Calculated properties

When MoO2Cl2 adsorbed on a full inhibitor layer of pyridine (bound by pyridine → C5H4N* + ½ H2; 4.7 per nm²) on clean Cu(111) (supercell area 1.48 nm², p<sub>gas</sub> = 10 Pa) is calculated with transition-state theory on optB88-vdW//r²SCAN+rVV10 (remark: not checked against measurements; the adsorbed precursor is ionized, so this holds only at about one per cell; with estimated vibrations), the log10 of the equilibrium fractional coverage by the intact molecule, ignoring reactions (400 °C) is -4.1. We ran LDA on wurtzite AlN with Sc on 25% of the cation sites ((0001) film at -2% biaxial strain, one quasi-random Al36Sc12N48 cell, uniform polarization reversal through the layered hexagonal structure) and found that its spontaneous polarization (half the charge switched along c) is 129.6 μC/cm². When polar orthorhombic (Pca21) ZrO2 with La on 12.5% of the cation sites and F on 6.25% of the anion sites (stress-free, one quasi-random Zr28La4O60F4 cell, uniform polarization reversal through the tetragonal structure) is calculated with r²SCAN+rVV10 (remark: this method missed its lab check; real films switch at far lower fields), the intrinsic coercive field from the path's steepest slope (forward) is 8.6 MV/cm and the intrinsic coercive field from the path's steepest slope (backward) is 3.9 MV/cm. We ran r²SCAN + dilute-defect thermodynamics with r²SCAN vibrations on Al on V's site in Al3V [I4/mmm] (D022 structure) (remark: not checked against measurements; uses lower magnetic states in which it wasn't relaxed) and found that its log10 of the equilibrium concentration per lattice site at 400 °C (stoichiometric crystal) is -14.1, its log10 of the equilibrium concentration per lattice site at 400 °C (0.2 at.% excess Al) is -4.6 and its log10 of the equilibrium concentration per lattice site at 400 °C (0.2 at.% excess V) is -21.2.